Task: estimate the transition-state theory on HSE06-D3(BJ)//r²SCAN+rVV10 result for H2 adsorbed on Cu2O(100) with 5.6 μ-OH/nm² (a copper native-oxide model) bearing the O-MoOCl3* product of O-H* + MoOCl4 → O-MoOCl3* + HCl (1.43 nm² cell, gas at 10 Pa) (remark: not checked against measurements; its electronic state is in doubt; the precursor's own reaction is doubtful).
Answer: log10 of the equilibrium fractional coverage by the intact molecule, ignoring reactions (250 °C) -6.8

Task: estimate the transition-state theory on r²SCAN+rVV10 result for Si2Cl6 adsorbed on a full inhibitor layer of butanethiol (bound by BuSH → C4H9S* + ½ H2; 6.1 per nm²) on clean (110) surface of tungsten (1.48 nm² cell, gas at 10 Pa) (remark: not checked against measurements; with estimated vibrations).
Answer: log10 of the equilibrium fractional coverage by the intact molecule, ignoring reactions (400 °C) -11.4

Q: What does transition-state theory on optB88-vdW//r²SCAN+rVV10 give for tricarbonyl(2,3-dimethylbutadiene)ruthenium adsorbed on amorphous Si3N4 with 4.3 F and 4.3 NH per nm² (1.16 nm² cell, gas at 10 Pa) (remark: not checked against measurements; one patch of a glass that a learned potential made; the slab has a lower form)?
A: The log10 of the equilibrium fractional coverage by the intact molecule, ignoring reactions (250 °C) is -5.6.

Q: What does transition-state theory on optB88-vdW//r²SCAN+rVV10 give for H2O adsorbed on a full inhibitor layer of butylphosphonic acid (bound by BuPO3H2 + H* → PC4H10O3* + H2; 5.1 per nm²) on Si(100)-(2×1) with H-Si-Si-H surface dimers (one H per dimer atom) (1.18 nm² cell, gas at 10 Pa) (remark: r2SCAN+rVV10 missed its lab check on layers' densities and losses)?
A: The log10 of the equilibrium fractional coverage by the intact molecule, ignoring reactions (250 °C) is -8.3.

Q: What does transition-state theory on r²SCAN+rVV10 give for tris(methylcyclopentadienyl)yttrium adsorbed on bare TiN(100) (1.16 nm² cell, gas at 10 Pa) (remark: not checked against measurements)?
A: The log10 of the equilibrium fractional coverage by the intact molecule, ignoring reactions (250 °C) is -3.8.

Q: What does transition-state theory on r²SCAN+rVV10 give for H2O adsorbed on a full inhibitor layer of butanethiol (bound by BuSH + OH* → C4H9S* + H2O; 4.1 per nm²) on amorphous MoO3 with 4.1 × 10¹⁴ OH/cm² (model of Mo native oxide) (1.46 nm² cell, gas at 10 Pa) (remark: this method missed its lab check on layers' densities and losses; one patch of a glass that a learned potential made)?
A: The log10 of the equilibrium fractional coverage by the intact molecule, ignoring reactions (250 °C) is -5.7.

Task: estimate the transition-state theory on rev-vdW-DF2//r²SCAN+rVV10 result for dicarbonyl(cyclopentadienyl)cobalt adsorbed on a full inhibitor layer of aniline (bound by aniline → C6H6N* + ½ H2; 2.0 per nm²) on clean (0001) surface of cobalt (1.47 nm² cell, gas at 10 Pa) (remark: not checked against measurements; the inhibitors move aside, over an unknown barrier; with estimated vibrations).
Answer: log10 of the equilibrium fractional coverage by the intact molecule, ignoring reactions (250 °C) -7.2

Task: estimate the transition-state theory on optB88-vdW//r²SCAN+rVV10 result for H2 adsorbed on AlN(0001), with NH2 on three in four of the top Al atoms and NH3 on the rest, carrying the product of N-H* + Ru(acac)2(CO)2 → N-Ru(acac)(CO)2* + Hacac (1.00 nm² cell, gas at 10 Pa) (remark: not checked against measurements; the polar slab has an unscreened field; the precursor's own reaction is doubtful).
Answer: log10 of the equilibrium fractional coverage by the intact molecule, ignoring reactions (250 °C) -7.7

Task: estimate the transition-state theory on HSE06-D3(BJ)//r²SCAN+rVV10 result for tetrakis(dimethylamido)hafnium adsorbed on a full inhibitor layer of isopropanol (bound by iPrOH + OH* → C3H7O* + H2O; 5.0 per nm²), less one molecule per cell, on a-HfO2 (6.7 OH/nm²) (1.19 nm² cell, gas at 10 Pa) (remark: not checked against measurements; one patch of a glass that a learned potential made; with estimated vibrations).
Answer: log10 of the equilibrium fractional coverage by the intact molecule, ignoring reactions (250 °C) -8.9

Q: What does transition-state theory on optB88-vdW//r²SCAN+rVV10 give for H2O adsorbed on a full inhibitor layer of CF3COOH (bound by CF3COOH → C2O2F3* + ½ H2; 6.3 per nm²) on clean (0001) surface of ruthenium (1.57 nm² cell, gas at 10 Pa) (remark: r2SCAN+rVV10 missed its lab check on layers' densities and losses)?
A: The log10 of the equilibrium fractional coverage by the intact molecule, ignoring reactions (250 °C) is -3.1.

Q: What does transition-state theory on optB88-vdW//r²SCAN+rVV10 give for MoO2Cl2 adsorbed on a full inhibitor layer of aniline (bound by aniline → C6H6N* + H*; 3.6 per nm²) on bare Si-Co-Si-terminated CoSi2(111) surface (1.10 nm² cell, gas at 10 Pa) (remark: not checked against measurements; with estimated vibrations)?
A: The log10 of the equilibrium fractional coverage by the intact molecule, ignoring reactions (400 °C) is -7.9.

Task: estimate the transition-state theory on optB88-vdW//r²SCAN+rVV10 result for bis(ethylcyclopentadienyl)ruthenium adsorbed on a full inhibitor layer of butanethiol (bound by BuSH + OH* → C4H9S* + H2O; 3.8 per nm²), less one molecule per cell, on non-crystalline RuO2 skin on Ru(0001) carrying 3.8 OH groups per nm² (native oxide of ruthenium, modelled) (1.57 nm² cell, gas at 10 Pa) (remark: not checked against measurements; its electronic state is in doubt; one patch of a glass that a learned potential made; the reference layer relaxed to a lower form; with estimated vibrations).
Answer: log10 of the equilibrium fractional coverage by the intact molecule, ignoring reactions (250 °C) -4.1

Task: estimate the transition-state theory on optB88-vdW//r²SCAN+rVV10 result for tetrakis(dimethylamido)hafnium adsorbed on clean (111) surface of rhodium (0.99 nm² cell, gas at 10 Pa) (remark: not checked against measurements; crowded by its periodic images; its electronic state is in doubt; r2SCAN+rVV10's magnetism here may be an artefact).
Answer: log10 of the equilibrium fractional coverage by the intact molecule, ignoring reactions (250 °C) 0.0

Q: What does transition-state theory on rev-vdW-DF2//r²SCAN+rVV10 give for MoOCl4 adsorbed on α-cristobalite SiO2(101) with a surface NH2 density of 4.9 nm⁻² (1.63 nm² cell, gas at 10 Pa) (remark: not checked against measurements; the slab has a lower form; the surface is metastable, as it has a lower form)?
A: The log10 of the equilibrium fractional coverage by the intact molecule, ignoring reactions (250 °C) is -4.2.

Task: estimate the transition-state theory on r²SCAN+rVV10 result for MoO2Cl2 adsorbed on a full inhibitor layer of tris(dimethylamino)(methyl)silane (bound by SiMe(NMe2)3 → SiC5H15N2* + C2H6N*; 1.3 per nm²), less one molecule per cell, on clean (110) surface of molybdenum (1.54 nm² cell, gas at 10 Pa) (remark: not checked against measurements; with estimated vibrations).
Answer: log10 of the equilibrium fractional coverage by the intact molecule, ignoring reactions (400 °C) 0.0

Task: estimate the transition-state theory on optB88-vdW//r²SCAN+rVV10 result for HfCl4 adsorbed on a full inhibitor layer of thiophene (bound by thiophene → C4H3S* + ½ H2; 4.7 per nm²) on bare Cu(111) (1.48 nm² cell, gas at 10 Pa) (remark: not checked against measurements; with estimated vibrations).
Answer: log10 of the equilibrium fractional coverage by the intact molecule, ignoring reactions (250 °C) -8.5